Relaxed structures from a DFT study of atomic Cl adsorbed on Si-terminated TaSi2(10-12) precovered with 15.7 Si per nm²

They can include metastable forms and reference structures, such as a clean host or a free molecule. Learned potentials proposed many of the starting structures, and made any amorphous part.

A slab (ClSi84Ta27), relaxed in rev-vdW-DF2 with the first 45 atoms held:
112
Lattice="14.3049 0 0 -4.6427 10.6756 0 0 0 25" pbc="T T F"
Si 10.787 1.638 6
Si 6.519 2.264 6.038
Si -0.298 5.197 6
Si 9.74 5.822 6.038
Si 2.923 8.755 6
Si -1.344 9.381 6.038
Si 13.721 0.529 6.488
Si 2.636 4.087 6.488
Si 5.857 7.646 6.488
Ta 8.317 0.564 6.88
Si 4.068 1.101 6.86
Ta 11.538 4.123 6.88
Si 7.289 4.66 6.86
Ta 0.454 7.681 6.88
Si 10.509 8.218 6.86
Ta 0.257 3.004 7.31
Ta 3.478 6.563 7.31
Ta 6.698 10.121 7.31
Ta 1.67 0.107 7.74
Ta 4.891 3.665 7.74
Ta 8.112 7.224 7.74
Si 9.069 3.049 7.759
Si -2.015 6.607 7.759
Si 1.205 10.166 7.759
Si 12.182 1.921 8.132
Si 1.098 5.48 8.132
Si 4.319 9.038 8.132
Si 6.761 2.045 8.581
Si 2.493 2.671 8.62
Si 9.981 5.604 8.581
Si 5.714 6.229 8.62
Si -1.103 9.162 8.581
Si 8.935 9.788 8.62
Si 9.695 0.936 9.069
Si -1.389 4.494 9.069
Si 1.831 8.053 9.069
Si 0.042 1.508 9.442
Si 3.263 5.067 9.442
Si 6.483 8.625 9.442
Ta 4.291 0.971 9.461
Ta 7.512 4.53 9.461
Ta 10.733 8.088 9.461
Ta 10.536 3.411 9.891
Ta -0.548 6.97 9.891
Ta 2.672 10.528 9.891
Ta 11.954 0.52 10.329
Si 5.036 3.45 10.318
Ta 0.872 4.075 10.338
Si 8.271 7.043 10.345
Ta 4.079 7.622 10.339
Si -2.846 10.574 10.297
Si 8.185 2.289 10.692
Si 11.397 5.879 10.668
Si 0.296 9.43 10.674
Si 2.751 2.466 11.169
Si 12.774 3.062 11.176
Si 5.905 5.973 11.195
Si 1.717 6.647 11.186
Si 9.156 9.523 11.207
Si 4.919 10.169 11.22
Si 5.724 1.304 11.592
Si 8.885 4.95 11.644
Si -2.188 8.431 11.652
Ta 6.739 8.482 12.001
Ta 0.286 1.4 12.086
Si 10.387 1.908 12.065
Ta 3.472 4.944 12.139
Si -0.733 5.497 12.124
Si 2.464 9.02 12.05
Ta 3.25 0.237 12.378
Ta 6.521 3.724 12.453
Ta 9.723 7.316 12.622
Ta 11.128 4.468 12.794
Si 12.132 0.223 12.926
Ta 7.936 0.919 12.923
Si 1.022 3.902 12.95
Ta 0.071 8.065 12.854
Si 4.457 7.545 12.976
Si 7.335 6.216 13.226
Si -3.652 9.747 13.156
Si 4.283 2.547 13.267
Si 8.895 3.293 13.467
Si -2.168 6.82 13.618
Si 1.675 6.29 13.747
Si 0.883 10.483 13.68
Si -1.163 3.269 13.893
Si 10.12 0.223 14.19
Si 1.831 1.499 14.315
Si 3.588 9.328 14.396
Si 7.556 8.428 14.523
Si 4.377 5.736 14.608
Si 13.803 0.658 14.682
Si 2.785 3.687 14.665
Si 6.328 2.162 14.861
Si 6.495 4.654 15.022
Si -1.41 10.287 14.986
Si 10.431 5.883 15.15
Si 10.697 3.482 15.18
Si 9.867 8.851 15.245
Si -0.936 7.979 15.397
Si 1.419 8.667 15.368
Si 8.736 1.921 15.493
Si 8.112 6.298 15.609
Si 5.58 9.09 15.892
Si 2.568 6.604 16.002
Si -0.712 4.243 16.118
Si 5.247 0.283 16.163
Si 12.488 2.103 16.179
Si 1.601 4.551 16.529
Si 10.475 0.668 16.616
Si -2.005 6.229 16.646
Cl 2.3 3.527 18.218

A slab (ClSi84Ta27), relaxed in rev-vdW-DF2 with the first 45 atoms held:
112
Lattice="14.3049 0 0 -4.6427 10.6756 0 0 0 25" pbc="T T F"
Si 10.787 1.638 6
Si 6.519 2.264 6.038
Si -0.298 5.197 6
Si 9.74 5.822 6.038
Si 2.923 8.755 6
Si -1.344 9.381 6.038
Si 13.721 0.529 6.488
Si 2.636 4.087 6.488
Si 5.857 7.646 6.488
Ta 8.317 0.564 6.88
Si 4.068 1.101 6.86
Ta 11.538 4.123 6.88
Si 7.289 4.66 6.86
Ta 0.454 7.681 6.88
Si 10.509 8.218 6.86
Ta 0.257 3.004 7.31
Ta 3.478 6.563 7.31
Ta 6.698 10.121 7.31
Ta 1.67 0.107 7.74
Ta 4.891 3.665 7.74
Ta 8.112 7.224 7.74
Si 9.069 3.049 7.759
Si -2.015 6.607 7.759
Si 1.205 10.166 7.759
Si 12.182 1.921 8.132
Si 1.098 5.48 8.132
Si 4.319 9.038 8.132
Si 6.761 2.045 8.581
Si 2.493 2.671 8.62
Si 9.981 5.604 8.581
Si 5.714 6.229 8.62
Si -1.103 9.162 8.581
Si 8.935 9.788 8.62
Si 9.695 0.936 9.069
Si -1.389 4.494 9.069
Si 1.831 8.053 9.069
Si 0.042 1.508 9.442
Si 3.263 5.067 9.442
Si 6.483 8.625 9.442
Ta 4.291 0.971 9.461
Ta 7.512 4.53 9.461
Ta 10.733 8.088 9.461
Ta 10.536 3.411 9.891
Ta -0.548 6.97 9.891
Ta 2.672 10.528 9.891
Ta 11.955 0.52 10.328
Si 5.03 3.451 10.321
Ta 0.866 4.062 10.309
Si 8.268 7.044 10.344
Ta 4.077 7.627 10.34
Si -2.844 10.572 10.3
Si 8.185 2.293 10.688
Si 11.398 5.881 10.668
Si 0.295 9.426 10.684
Si 2.756 2.466 11.164
Si 12.774 3.058 11.175
Si 5.89 5.971 11.2
Si 1.717 6.646 11.197
Si 9.16 9.521 11.205
Si 4.92 10.176 11.22
Si 5.717 1.309 11.593
Si 8.882 4.954 11.641
Si -2.181 8.428 11.663
Ta 6.742 8.489 11.997
Ta 0.282 1.383 12.072
Si 10.382 1.914 12.06
Si -0.715 5.491 12.136
Si 2.467 9.022 12.059
Ta 3.443 4.937 12.156
Ta 3.25 0.242 12.39
Ta 6.52 3.729 12.45
Ta 9.72 7.318 12.618
Ta 11.126 4.476 12.791
Si 12.137 0.227 12.922
Ta 7.933 0.936 12.914
Si 1.03 3.825 12.89
Ta 0.083 8.049 12.879
Si 4.472 7.579 12.971
Si 7.322 6.218 13.222
Si -3.648 9.745 13.157
Si 4.295 2.559 13.273
Si 8.893 3.305 13.463
Si -2.176 6.824 13.631
Si 0.895 10.484 13.686
Si 1.509 6.131 13.773
Si -1.181 3.281 13.906
Si 10.127 0.267 14.186
Si 1.818 1.506 14.325
Si 3.606 9.365 14.388
Si 7.571 8.429 14.511
Si 4.288 5.83 14.646
Si 13.807 0.663 14.68
Si 2.787 3.681 14.677
Si 6.322 2.178 14.875
Si 6.408 4.685 15.003
Si -1.394 10.306 14.993
Si 10.368 5.913 15.131
Si 10.691 3.515 15.179
Si 9.871 8.838 15.239
Si 1.439 8.624 15.333
Si -0.975 7.992 15.41
Si 8.728 1.952 15.495
Si 8.047 6.289 15.619
Si 5.612 9.129 15.857
Si 1.37 5.002 16
Si 5.286 0.253 16.159
Si 12.486 2.109 16.181
Si -0.848 4.305 16.15
Si 2.743 6.82 16.28
Si 10.466 0.689 16.617
Si -2.123 6.298 16.677
Cl 3.578 7.311 18.143

A slab (ClSi84Ta27), relaxed in rev-vdW-DF2 with the first 45 atoms held:
112
Lattice="14.3049 0 0 -4.6427 10.6756 0 0 0 25" pbc="T T F"
Si 10.787 1.638 6
Si 6.519 2.264 6.038
Si -0.298 5.197 6
Si 9.74 5.822 6.038
Si 2.923 8.755 6
Si -1.344 9.381 6.038
Si 13.721 0.529 6.488
Si 2.636 4.087 6.488
Si 5.857 7.646 6.488
Ta 8.317 0.564 6.88
Si 4.068 1.101 6.86
Ta 11.538 4.123 6.88
Si 7.289 4.66 6.86
Ta 0.454 7.681 6.88
Si 10.509 8.218 6.86
Ta 0.257 3.004 7.31
Ta 3.478 6.563 7.31
Ta 6.698 10.121 7.31
Ta 1.67 0.107 7.74
Ta 4.891 3.665 7.74
Ta 8.112 7.224 7.74
Si 9.069 3.049 7.759
Si -2.015 6.607 7.759
Si 1.205 10.166 7.759
Si 12.182 1.921 8.132
Si 1.098 5.48 8.132
Si 4.319 9.038 8.132
Si 6.761 2.045 8.581
Si 2.493 2.671 8.62
Si 9.981 5.604 8.581
Si 5.714 6.229 8.62
Si -1.103 9.162 8.581
Si 8.935 9.788 8.62
Si 9.695 0.936 9.069
Si -1.389 4.494 9.069
Si 1.831 8.053 9.069
Si 0.042 1.508 9.442
Si 3.263 5.067 9.442
Si 6.483 8.625 9.442
Ta 4.291 0.971 9.461
Ta 7.512 4.53 9.461
Ta 10.733 8.088 9.461
Ta 10.536 3.411 9.891
Ta -0.548 6.97 9.891
Ta 2.672 10.528 9.891
Ta 11.954 0.52 10.328
Si 5.03 3.452 10.322
Ta 0.864 4.06 10.315
Si 8.267 7.045 10.343
Ta 4.077 7.621 10.33
Si -2.847 10.579 10.3
Si 8.187 2.291 10.685
Si 11.399 5.874 10.666
Si 0.291 9.428 10.679
Si 2.757 2.469 11.168
Si 12.774 3.064 11.199
Si 5.897 5.974 11.21
Si 1.705 6.639 11.2
Si 9.159 9.531 11.21
Si 4.922 10.177 11.216
Si 5.707 1.312 11.603
Si 8.884 4.952 11.644
Si -2.179 8.454 11.655
Ta 0.296 1.379 12.046
Ta 6.744 8.494 12.003
Si 2.463 9.012 12.041
Si 10.391 1.915 12.07
Ta 3.448 4.944 12.15
Si -0.695 5.489 12.123
Ta 3.244 0.245 12.399
Ta 6.516 3.731 12.457
Ta 9.728 7.32 12.586
Ta 11.125 4.493 12.825
Si 12.141 0.242 12.928
Ta 7.93 0.937 12.909
Si 1.002 3.837 12.913
Ta 0.086 8.046 12.861
Si 4.479 7.573 12.954
Si 7.338 6.222 13.242
Si -3.666 9.744 13.167
Si 4.279 2.579 13.284
Si 8.89 3.298 13.467
Si -2.165 6.843 13.544
Si 0.881 10.477 13.701
Si 1.631 6.268 13.848
Si -1.165 3.393 13.994
Si 10.118 0.236 14.183
Si 1.786 1.527 14.314
Si 3.575 9.368 14.357
Si 7.493 8.396 14.548
Si 4.263 5.839 14.618
Si 13.78 0.72 14.67
Si 2.745 3.702 14.673
Si 6.311 2.174 14.874
Si 6.375 4.678 14.997
Si -1.407 10.361 15.024
Si 10.274 5.965 15.09
Si 10.633 3.554 15.214
Si 9.8 8.85 15.234
Si 1.446 8.621 15.343
Si -0.98 8.037 15.377
Si 8.7 1.932 15.491
Si 7.968 6.272 15.686
Si 5.513 9.085 15.893
Si 1.439 5.138 16.021
Si 5.288 0.268 16.172
Si 12.433 2.139 16.161
Si -0.744 4.289 16.244
Si 2.926 6.94 16.389
Si -2.108 6.254 16.46
Si 10.43 0.667 16.6
Cl -2.603 6.712 18.442

A slab (ClSi84Ta27), relaxed in rev-vdW-DF2 with the first 45 atoms held:
112
Lattice="14.3049 0 0 -4.6427 10.6756 0 0 0 25" pbc="T T F"
Si 10.787 1.638 6
Si 6.519 2.264 6.038
Si -0.298 5.197 6
Si 9.74 5.822 6.038
Si 2.923 8.755 6
Si -1.344 9.381 6.038
Si 13.721 0.529 6.488
Si 2.636 4.087 6.488
Si 5.857 7.646 6.488
Ta 8.317 0.564 6.88
Si 4.068 1.101 6.86
Ta 11.538 4.123 6.88
Si 7.289 4.66 6.86
Ta 0.454 7.681 6.88
Si 10.509 8.218 6.86
Ta 0.257 3.004 7.31
Ta 3.478 6.563 7.31
Ta 6.698 10.121 7.31
Ta 1.67 0.107 7.74
Ta 4.891 3.665 7.74
Ta 8.112 7.224 7.74
Si 9.069 3.049 7.759
Si -2.015 6.607 7.759
Si 1.205 10.166 7.759
Si 12.182 1.921 8.132
Si 1.098 5.48 8.132
Si 4.319 9.038 8.132
Si 6.761 2.045 8.581
Si 2.493 2.671 8.62
Si 9.981 5.604 8.581
Si 5.714 6.229 8.62
Si -1.103 9.162 8.581
Si 8.935 9.788 8.62
Si 9.695 0.936 9.069
Si -1.389 4.494 9.069
Si 1.831 8.053 9.069
Si 0.042 1.508 9.442
Si 3.263 5.067 9.442
Si 6.483 8.625 9.442
Ta 4.291 0.971 9.461
Ta 7.512 4.53 9.461
Ta 10.733 8.088 9.461
Ta 10.536 3.411 9.891
Ta -0.548 6.97 9.891
Ta 2.672 10.528 9.891
Ta 11.95 0.513 10.32
Si 5.034 3.459 10.32
Ta 0.857 4.078 10.335
Si 8.255 7.027 10.336
Ta 4.081 7.62 10.333
Si -2.838 10.572 10.287
Si 8.188 2.291 10.681
Si 11.397 5.854 10.706
Si 0.303 9.435 10.666
Si 12.774 3.033 11.12
Si 2.75 2.472 11.159
Si 5.925 5.988 11.238
Si 1.713 6.654 11.191
Si 9.151 9.52 11.187
Si 4.922 10.172 11.212
Si 5.708 1.321 11.598
Si 8.911 4.925 11.63
Si -2.154 8.464 11.626
Ta 6.735 8.479 12.016
Ta 0.301 1.378 12.052
Si 10.402 1.924 12.092
Si -0.702 5.509 12.119
Si 2.479 9.008 12.054
Ta 3.445 4.944 12.152
Ta 3.25 0.246 12.382
Ta 6.506 3.747 12.466
Ta 9.786 7.304 12.479
Ta 0.083 8.069 12.835
Si 12.162 0.207 12.904
Ta 7.917 0.922 12.905
Si 1.102 3.89 12.973
Ta 11.106 4.489 12.973
Si 4.471 7.549 12.971
Si 4.267 2.567 13.241
Si -3.688 9.729 13.157
Si 7.405 6.254 13.343
Si -1.1 3.089 13.534
Si 8.839 3.277 13.464
Si -2.139 6.854 13.564
Si 0.873 10.486 13.688
Si 1.625 6.311 13.854
Si 10.109 0.139 14.1
Si 1.808 1.471 14.309
Si 3.555 9.342 14.38
Si 4.179 5.782 14.64
Si 7.352 8.405 14.603
Si 13.752 0.694 14.681
Si 2.801 3.599 14.791
Si 6.226 2.21 14.915
Si 6.299 4.693 14.986
Si 9.855 6.26 14.959
Si -1.422 10.326 15.005
Si 9.687 8.81 15.173
Si 1.457 8.606 15.318
Si 8.567 1.808 15.428
Si -0.96 8.034 15.384
Si 9.945 3.905 15.49
Si 12.006 2.562 15.554
Si 1.146 4.971 15.828
Si -2.276 6.17 15.951
Si 7.671 6.332 16.001
Si 5.484 9.18 15.95
Si 5.258 0.242 16.156
Si 2.645 6.73 16.328
Si 10.468 0.821 16.51
Si -1.01 4.295 16.589
Cl -0.932 4.123 18.675

A slab (ClSi84Ta27), relaxed in rev-vdW-DF2 with the first 45 atoms held:
112
Lattice="14.3049 0 0 -4.6427 10.6756 0 0 0 25" pbc="T T F"
Si 10.787 1.638 6
Si 6.519 2.264 6.038
Si -0.298 5.197 6
Si 9.74 5.822 6.038
Si 2.923 8.755 6
Si -1.344 9.381 6.038
Si 13.721 0.529 6.488
Si 2.636 4.087 6.488
Si 5.857 7.646 6.488
Ta 8.317 0.564 6.88
Si 4.068 1.101 6.86
Ta 11.538 4.123 6.88
Si 7.289 4.66 6.86
Ta 0.454 7.681 6.88
Si 10.509 8.218 6.86
Ta 0.257 3.004 7.31
Ta 3.478 6.563 7.31
Ta 6.698 10.121 7.31
Ta 1.67 0.107 7.74
Ta 4.891 3.665 7.74
Ta 8.112 7.224 7.74
Si 9.069 3.049 7.759
Si -2.015 6.607 7.759
Si 1.205 10.166 7.759
Si 12.182 1.921 8.132
Si 1.098 5.48 8.132
Si 4.319 9.038 8.132
Si 6.761 2.045 8.581
Si 2.493 2.671 8.62
Si 9.981 5.604 8.581
Si 5.714 6.229 8.62
Si -1.103 9.162 8.581
Si 8.935 9.788 8.62
Si 9.695 0.936 9.069
Si -1.389 4.494 9.069
Si 1.831 8.053 9.069
Si 0.042 1.508 9.442
Si 3.263 5.067 9.442
Si 6.483 8.625 9.442
Ta 4.291 0.971 9.461
Ta 7.512 4.53 9.461
Ta 10.733 8.088 9.461
Ta 10.536 3.411 9.891
Ta -0.548 6.97 9.891
Ta 2.672 10.528 9.891
Ta 11.948 0.528 10.345
Si 5.026 3.474 10.317
Ta 0.858 4.07 10.299
Si 8.257 7.017 10.333
Ta 4.075 7.627 10.341
Si -2.842 10.571 10.295
Si 8.189 2.301 10.698
Si 11.397 5.862 10.697
Si 0.297 9.43 10.683
Si 2.755 2.478 11.168
Si 12.78 3.052 11.173
Si 5.924 5.988 11.216
Si 1.704 6.659 11.204
Si 9.149 9.532 11.181
Si 4.921 10.184 11.243
Si 5.721 1.368 11.557
Si 8.918 4.91 11.614
Si -2.142 8.432 11.632
Ta 6.745 8.467 11.987
Ta 0.278 1.378 12.088
Si 10.327 1.956 12.095
Ta 3.439 4.942 12.139
Si -0.695 5.502 12.144
Si 2.483 9.005 12.058
Ta 3.259 0.247 12.375
Ta 6.516 3.765 12.442
Ta 9.767 7.327 12.482
Si 12.082 0.173 12.947
Ta 7.911 0.99 12.943
Si 1.058 3.847 12.881
Ta 11.136 4.478 12.917
Si 4.494 7.578 12.976
Ta 0.073 8.119 12.961
Si -3.647 9.696 13.142
Si 4.297 2.557 13.298
Si 7.35 6.254 13.333
Si 0.962 10.526 13.508
Si -2.187 6.827 13.648
Si 8.814 3.492 13.666
Si -1.079 3.066 13.826
Si 1.534 6.192 13.786
Si 10.082 0.329 14.25
Si 1.893 1.4 14.366
Si 3.569 9.366 14.37
Si 7.444 8.456 14.543
Si 13.856 0.515 14.62
Si 2.724 3.649 14.699
Si 4.113 5.861 14.671
Si 9.569 5.977 14.767
Si 6.195 2.048 14.937
Si 6.183 4.659 14.934
Si -1.386 10.041 14.903
Si 10.97 3.007 15.096
Si 9.839 8.581 15.152
Si 1.497 8.6 15.393
Si 8.679 1.974 15.532
Si 11.711 5.279 15.612
Si -1 7.742 15.564
Si 5.513 9.142 15.895
Si -0.605 3.995 16.037
Si 1.438 5.213 15.995
Si 7.537 6.316 15.96
Si 5.199 0.072 16.109
Si 12.677 1.816 16.265
Si 2.942 6.97 16.543
Si 10.397 0.677 16.718
Cl 4.89 0.423 18.15
